First-principles data

* NiAgCuAl4 (space group Pm): DFT (LDA) (remark: doubtful: it includes the strain energy of another functional's geometry) mixing enthalpy with respect to R3m Ag2CuAl4 and R3m Ni2CuAl4 36.21 meV per atom